[HSE06 on r2SCAN+rVV10 geometries] AbA BcB-stacked MoSe2 bilayer at 0° twist, under a vertical pressure of 0.5 GPa, sites lettered from the bottom, anions in capitals (remark: not checked against measurements): calculated band gap = 1.7 eV
[HSE06 on r2SCAN+rVV10 geometries] Si-substituted Pca2₁ HfO2, 6.25% of cation sites, (111) film at 0% biaxial strain, one quasi-random Hf30Si2O64 cell, uniform polarization reversal with oxygen crossing the cation planes, through Pbcm: calculated band gap (at the transition state) = 5.7 eV
[HSE] Mg-Sn co-doped wurtzite AlN with 12.5% Mg and 12.5% Sn on the cation sites, stress-free, one quasi-random Al36Mg6Sn6N48 cell (remark: this method missed its lab check): calculated band gap (counting any defect levels) = 2.9 eV
[HSE06 on r2SCAN+rVV10 geometries] Zn/Ta co-substituted anatase TiO2 with 1 Zn and 2 Ta on the Ti sublattice per 8 f.u., lowest arrangement found, stress-free, space group Cm (remark: not checked against measurements): calculated band gap = 3.6 eV
[r2SCAN+rVV10] ZrO2 (polar orthorhombic Pca2₁) doped with Mg on 3.12% of the cation sublattice and charge-balanced by vacancies on 1.56% of O sites, (001) film at +1% biaxial strain, one quasi-random Zr31MgO63 cell (remark: not checked against measurements): calculated band gap (counting any defect levels) = 4.0 eV
[HSE06 on r2SCAN+rVV10 geometries] monoclinic ZrO2 (P21/c) alloyed with La and Ta at 12.5% and 12.5% of the metal sites, respectively, stress-free, one quasi-random Zr24La4Ta4O64 cell (remark: not checked against measurements): calculated band gap (counting any defect levels) = 4.8 eV
[HSE06 on r2SCAN+rVV10 geometries] WSSe monolayer stacked on a MoSe2 monolayer in the AbA CaC configuration with its Se-W-S planes running upward, sites lettered from the bottom, anions in capitals, strained to a common lattice (remark: not checked against measurements): calculated band gap = 1.8 eV
[HSE06 on r2SCAN+rVV10 geometries] α-PbO2-like TiO2 with 2 Ti → B and 1 O vacancy per 8-formula-unit cell, lowest arrangement found, stress-free, space group P1 (remark: not checked against measurements; the α-PbO2-type cell is probably only metastable; the α-PbO2-type cell is partly reconstructed; the α-PbO2-type cell's phonons weren't tested): calculated band gap = 4.0 eV
[HSE] Be-Hf co-doped wurtzite AlN with 8.33% Be and 8.33% Hf on the cation sites, stress-free, one quasi-random Al40Be4Hf4N48 cell (remark: this method missed its lab check): calculated band gap (counting any defect levels) = 4.1 eV
[HSE06 on r2SCAN+rVV10 geometries] rutile TiO2 with 2 Ti replaced by Si in a supercell of 8 formula units, one quasi-random cell, stress-free, space group Cm (remark: not checked against measurements): calculated band gap = 3.5 eV
[LDA] zinc blende GaN with Nd on 4.17% of the cation sites, stress-free, one quasi-random Ga46Nd2N48 cell (remark: the same calculation in HSE06 missed its lab check; 4f levels left out): calculated band gap (counting any defect levels) = 1.9 eV
[HSE06 on r2SCAN+rVV10 geometries] 180° (100) domain wall of tetragonal KNbO3, at -3% biaxial strain across the polar axis (remark: not checked against measurements): calculated band gap (of a single domain, on the supercell's k-mesh) = 3.1 eV, calculated band gap (with the walls, on the supercell's k-mesh) = 3.1 eV, valence band edge relative to a single domain's = 0.00 eV, conduction band edge relative to a single domain's = -0.01 eV
[LDA] monoclinic (P21/c) HfO2 with Al on 6.25% of the cation sites and compensating vacancies on 1.56% of the O sites, clamped to the polar phase's (001) plane at -3% biaxial strain, in its own lowest orientation, one quasi-random Hf30Al2O63 cell (remark: not checked against measurements): calculated band gap (counting any defect levels) = 3.8 eV
[DD-PBE0 on r2SCAN+rVV10 geometries] anatase phase of TiO2, (001) film clamped to the lattice of SrRuO3, space group P41212 (remark: not checked against measurements): calculated band gap = 3.5 eV
[HSE06 on r2SCAN+rVV10 geometries] antipolar Pbca phase of Hf0.5Zr0.5O2 with 12.5% Ti substitution on the cation sublattice, stress-free, one quasi-random Hf14Zr14Ti4O64 cell (remark: not checked against measurements): calculated band gap (counting any defect levels) = 4.6 eV
[HSE06 on r2SCAN+rVV10 geometries] N-doped antipolar Pbca ZrO2 (3.12% of anion sites) with charge-compensating vacancies on 1.56% of the O sites, stress-free, Zr32O61N2 cell (remark: not checked against measurements): calculated band gap (counting any defect levels) = 4.6 eV